{"formula": "cubic Na3CaLuSe4", "sg": "P-43m", "case": "neutral Na(Ca), 36-atom cell, chemical potentials of the pure elements", "xc": "SevenNet-0 (machine-learned potential)", "defect formation enthalpy ΔHf [eV]": 1.0}